Ag4F3 (Amm2); r2SCAN meta-GGA; unscreened free-carrier plasma energy ħω_p 2.83 eV; lowest bare plasma energy over all polarisations 0.39 eV; lowest bulk plasmon energy 2.02 eV; energy width of the transparent range above the plasmon 0.00 eV; solar absorptance of an opaque sample 66 %; visible light transmittance of a 10 nm film 73 %
Zr2CoPdCu2In2 (P-4m2); r2SCAN meta-GGA; bulk elastic modulus 135 GPa
ZrRh2Ir (P4/mmm); r2SCAN meta-GGA; bandwidth of hyperbolic dispersion 0.00 eV; ⟨ε2^inter⟩ (800–2500 nm) 41
LiThF5 (I41/a); r2SCAN meta-GGA; volume per atom 13.4 Å³/atom